At the PBE+D3(BJ) level, HfWS3Se [P3m1, no. 156] shows a formation energy of -1.1 eV/atom. At the PBE+U level, PbCoTaO5 (lead cobalt tantalum oxide) [C2/c, no. 15] shows a formation energy of -2.3 eV/atom. According to revPBE, Pt10Tl2AsP [Pmmm, no. 47] (remark: doubtful: it includes the strain energy of another functional's geometry) has a formation energy of -0.1 eV/atom. According to r²SCAN, Hg2SeTe [R-3m, no. 166] has a formation energy of -0.1 eV/atom. At the vdW-DF-C09 level, MnNiCl4 (manganese nickel chloride) [Cmmm, no. 65] (remark: doubtful: it includes the strain energy of another functional's geometry) shows a formation energy of -1.0 eV/atom. According to PBE+D2, Sn2Ge2SeTe3 [Pm, no. 6] (remark: doubtful: it includes the strain energy of another functional's geometry) has a formation energy of -0.2 eV/atom. According to MACE-MPA-0 (machine-learned potential), Cu3In2GaO6 [C2/m] has a formation energy of -1.3 eV/atom. At the GGA-PBEsol level, ScPb2TaS6 (scandium lead tantalum sulfide) [Fm-3m, no. 225] (remark: doubtful: it includes the strain energy of another functional's geometry) shows a formation energy of -0.8 eV/atom. At the GGA-PBE level, CoAuCu2Sn4 [P2/m] (remark: doubtful: it includes the strain energy of another functional's geometry) shows a formation energy of 0.0 eV/atom. At the MACE-MPA-0 (machine-learned potential) level, intermetallic TiMoCo6 [P-6m2, no. 187] shows a formation energy of -0.1 eV/atom. According to PET-MAD-S 1.6 (machine-learned potential), Zn5Sn7 [I4mm] has a formation energy of 0.2 eV/atom. According to PBEsol+D3, MgSnO2 (magnesium tin oxide) [P2_1/m, no. 11] (remark: doubtful: it includes the strain energy of another functional's geometry) has a formation energy of -1.9 eV/atom. According to DFT-LDA, AgNaO (silver sodium oxide) [P4/nmm, no. 129] has a formation energy of -0.7 eV/atom. At the GGA-PBE level, MgFeO3 (magnesium iron oxide) [R-3, no. 148] shows a formation energy of -1.8 eV/atom. At the DFT-LDA level, a 2D form of HfZrNbSe6 (hafnium zirconium niobium selenide) (remark: doubtful: it includes the strain energy of another functional's geometry) shows a formation energy of -1.1 eV/atom. As measured, VO2 (II) has a formation enthalpy of -721 kJ/mol, or -2.49 eV/atom (298 K). According to LAK, CaCl2-type VO2 (remark: doubtful: it includes the strain energy of another functional's geometry) has a formation energy of -2.7 eV/atom.